Computed values

| Compound | Theory | Remark | Dissociation energy D_0 [eV] |
|---|---|---|---|
| dissociation of gas-phase PO2F⁺ into POF⁺ and O | ωB97M-V//ωB97X-D3(BJ) | not checked against measurements | 3.79 |